MgO (Fm-3m), -2% uniaxial strain along [001]; DFT (PBEsol); strain-induced change in total energy: 3.198 meV/atom; uniaxial stress (+ tensile, − compressive): -5.622 GPa
Sn2S3Se (Ima2, no. 46), -2% biaxial strain in the (001) plane; PET-MAD-S 1.6 (machine-learned potential); strain-induced change in total energy: 6.004 meV/atom; mean in-plane stress (negative in compression): -1.998 GPa
LuZnPO (R-3m, no. 166), -2.4% uniaxial strain along [1-100], other dimensions held; DFT (PBEsol); strain-induced change in total energy: 5.897 meV/atom; uniaxial stress (+ tensile, − compressive): -5.201 GPa
GeSi2 (P-3m1), +1% biaxial strain in the (0001) plane; Tersoff (force field); strain-induced change in total energy: 2.627 meV/atom; mean in-plane stress (negative in compression): 1.995 GPa
B3N2P (Imm2, no. 44), +2.4% biaxial strain in the (100) plane; MACE-MPA-0 (machine-learned potential) (remark: doubtful: it relaxed to a cell whose proportions differ from the given one's by over 8%); strain-induced change in total energy: 15.07 meV/atom; mean in-plane stress (negative in compression): 12.57 GPa
TiPt2S3Se3 (Cm, no. 8), -1.5% biaxial strain in the (001) plane; r2SCAN+D3(BJ)-ATM; strain-induced change in total energy: 5.013 meV/atom; mean in-plane stress (negative in compression): -2.607 GPa
Sb4O2S2TeSe (Cm, no. 8), +2% uniaxial strain along [010]; rVV10; strain-induced change in total energy: 2.490 meV/atom; uniaxial stress (+ tensile, − compressive): 1.611 GPa
Rb2SCl6 (Fm-3m), -0.5% uniaxial strain along [111]; DFT (PBEsol); strain-induced change in total energy: 0.101 meV/atom; uniaxial stress (+ tensile, − compressive): -0.124 GPa
RbKCaSnO4 (P2/m, no. 10), +3% biaxial strain in the (001) plane; PET-OMat-S (machine-learned potential); strain-induced change in total energy: 15.24 meV/atom; mean in-plane stress (negative in compression): 4.901 GPa
YSc2InN4 (I4/mmm, no. 139), +2% uniaxial strain along [110]; r2SCAN meta-GGA; strain-induced change in total energy: 4.542 meV/atom; uniaxial stress (+ tensile, − compressive): 5.879 GPa
K2HfH6 (P-62m), +0.5% biaxial strain in the (0001) plane; PET-MAD-S 1.6 (machine-learned potential); strain-induced change in total energy: 0.180 meV/atom; mean in-plane stress (negative in compression): 0.463 GPa
wolframite-type ScNbO4 (P2/c, no. 13), -1% uniaxial strain along [001]; MACE-MPA-0+D3(BJ) (machine-learned potential); strain-induced change in total energy: 0.751 meV/atom; uniaxial stress (+ tensile, − compressive): -2.023 GPa
Zn8SeTe7 (P3m1), -3% biaxial strain in the (10-10) plane; DFT (PBEsol); strain-induced change in total energy: 15.17 meV/atom; mean in-plane stress (negative in compression): -3.035 GPa
CdZn2S3 (I-4m2, no. 119), +3% biaxial strain in the (001) plane; r2SCAN meta-GGA; strain-induced change in total energy: 8.184 meV/atom; mean in-plane stress (negative in compression): 2.057 GPa
GeBi2Te4 (R-3m, no. 166), -0.5% uniaxial strain along [0001]; r2SCAN+rVV10; strain-induced change in total energy: 0.080 meV/atom; uniaxial stress (+ tensile, − compressive): -0.159 GPa
Mg3BN3 (P4/mmm), +3% biaxial strain in the (001) plane, other dimensions held; MACE-MPA-0 (machine-learned potential); strain-induced change in total energy: 13.15 meV/atom; mean in-plane stress (negative in compression): 6.189 GPa